| crystal | space group | theory | result | experimental value |
|---|---|---|---|---|
| CrO2 | Pbcn | r2SCAN | largest atomic magnetic moment 1.87 Bohr magnetons; saturation magnetic polarisation J_s 0.84 T; magnitude of the spin polarisation of the Fermi-level density of states 100 %; energy by which FM order is favored over the best competing order 62 meV per magnetic atom | CrO2 (rutile, P42/mnm): saturation magnetisation = 0.647 T (293 K) |
| Li₅V₂Fe₄C₂F₅ | P4/nmm | r2SCAN | formation energy -1.86 eV per atom | - |